First-principles data

When Ca2TiSnO6 [Pmm2] is calculated with SevenNet-l3i5 (machine-learned potential), the average volume per atom is 13.0 A^3/atom. When GeSi$_2$O$_6$ [C222, orthorhombic] is calculated with DFT-PBE, the cell length a is 5.168 Å, the b-axis lattice constant is 9.102 Å, the unit-cell edge length c is 5.698 Å, the volumetric mass density is 2.785 g/cm³ and the mean NN distance is 1.638 Å. When HfZrO$_4$ (hafnium zirconate) [Pc, monoclinic] (biaxially strained by -3% in the (001) plane) is calculated with DFT-PBE, the average volume per atom is 11.5 A^3/atom. When LaY5Al2O12 [Cm] (+1.12% shear strain between [001] and [010]) is calculated with DFT (LDA), the calculated electronic band gap is 4.30 eV. We ran GW (G0W0@PBE) on GaAlN2 [P3m1] (at 12 GPa) and found that its calculated lowest direct bandgap is 4.786 eV. We ran SevenNet-0+D3(BJ) (machine-learned potential) on ScAlO3 [R3c] and found that its ΔH$_f$ is -3.37 eV atom⁻¹. When CuPt-type AlInP$_2$ ([11-20] axis strained uniaxially by +2.25%) is calculated with DFT-PBE, the cell length a is 4.049 Å, the unit-cell edge length c is 19.80 Å, the volumetric mass density is 3.558 g/cm³, the mean NN distance is 2.429 Å, the minimum first-shell distance around In is 2.531 Å and the distance from In to its farthest first-shell neighbor is 2.583 Å. We ran DFT-PBEsol on AlGa$_5$Sb$_6$ [P3m1, trigonal] (biaxially strained by -0.75% in the (11-20) plane) and found that its energy difference ΔE with respect to the unstrained lattice is 1.151 meV/atom and its average in-plane stress (tensile positive) is -0.815 GPa. We ran DFT-r2SCAN on Sn2SiGe7C10 [C2] (+2.25% shear strain between [100] and [001]) and found that its hole conductivity effective mass (directional harmonic mean) is 0.362 m0. As measured, unstrained SiC (6H, P63mc) has an electron mass of 0.69 m_e. When 6H-carborundum ((0001) in-plane biaxial strain of +1.5%, no out-of-plane cell relaxation) is calculated with GFN1-xTB (tight binding), the electron effective mass is 0.62 m0. When MoW$_3$O$_{12}$ [Pmm2, orthorhombic] (+3% strain along [010], no Poisson relaxation) is calculated with DFT-r2SCAN, the energy difference ΔE with respect to the unstrained lattice is 13.04 meV/atom and the longitudinal stress in uniaxial tension (+) or compression (−) is 9.847 GPa. When In$_9$Ni$_4$La$_{11}$ [Cmmm, orthorhombic] (+1.12% shear deformation between [001] and [010]) is calculated with vdW-DF-C09, the electronic DOS in a window of about ±0.4 eV centered on the Fermi energy is 0.727 states/eV per atom.